α-cristobalite SiO₂(101) surface with 4.9 single silanol groups/nm², reaction O-AlMeCl* + H2O → O-AlMe(OH)* + HCl (co-reactant's ligand exchange; following O-H* + AlMe2Cl → O-AlMeCl* + CH4; the grafted Al is bonded to one O and one OH of the surface), calculated in a cell of 1.63 square nanometers by transition-state theory on HSE06-D3(BJ)//r2SCAN+rVV10 (remark: r2SCAN+rVV10 missed its lab check on barriers; a higher saddle may lie on the way) -> log10 of the reaction rate per free site (s⁻¹) from the gas phase at 1 Torr and 300 °C -1.0, log10 of the reaction rate per free site (s⁻¹) from the gas phase at 1 Torr and 400 °C -0.6, common logarithm of the rate coefficient in s⁻¹ for reaction from the adsorbed state at T = 100 °C -5.7, common logarithm of the rate coefficient in s⁻¹ for reaction from the adsorbed state at T = 200 °C -1.8, common logarithm of the rate coefficient in s⁻¹ for reaction from the adsorbed state at T = 300 °C 0.7, common logarithm of the rate coefficient in s⁻¹ for reaction from the adsorbed state at T = 400 °C 2.4
Ge(111), with one H on each top Ge atom, etch step (*Ge)SiH2(OH) + H2O(g) → *GeH + SiH2(OH)2(g) (H2O breaking the last Si-Ge back bond), 1.25 nm² cell by transition-state theory on r2SCAN+rVV10 (remark: this method missed its lab check on barriers) -> log10 of the reaction rate per free site in s⁻¹ from the gas phase at 1 Torr and 25 °C -11.8, log10 of the reaction rate per free site in s⁻¹ from the gas phase at 1 Torr and 250 °C -5.8, log10 of the reaction rate per free site in s⁻¹ from the gas phase at 1 Torr and 600 °C -2.5, common logarithm of the rate coefficient in s⁻¹ for crossing the barrier from the adsorbed state at 25 °C -8.2, common logarithm of the rate coefficient in s⁻¹ for crossing the barrier from the adsorbed state at 250 °C 0.1, common logarithm of the rate coefficient in s⁻¹ for crossing the barrier from the adsorbed state at 600 °C 4.5
Si(111) surface with each topmost Si atom bonded to one H atom, etch step (*Si)3Si(OCH3) + HF(g) → (*Si)2SiF(OCH3) + *SiH (HF breaking the Si-Si back bond), computational cell spanning 1.15 nm² in the surface plane by transition-state theory on HSE06-D3(BJ)//r2SCAN+rVV10 with a ωB97M-V cluster correction (remark: r2SCAN+rVV10 missed its lab check on barriers) -> log10 of the reaction rate per free site in s⁻¹ from the gas phase at 1 Torr and 25 °C -25.1, log10 of the reaction rate per free site in s⁻¹ from the gas phase at 1 Torr and 250 °C -13.1, log10 of the reaction rate per free site in s⁻¹ from the gas phase at 1 Torr and 600 °C -6.6, common logarithm of the rate coefficient in s⁻¹ for crossing the barrier from the adsorbed state at 25 °C -21.4, common logarithm of the rate coefficient in s⁻¹ for crossing the barrier from the adsorbed state at 250 °C -6.8, common logarithm of the rate coefficient in s⁻¹ for crossing the barrier from the adsorbed state at 600 °C 0.9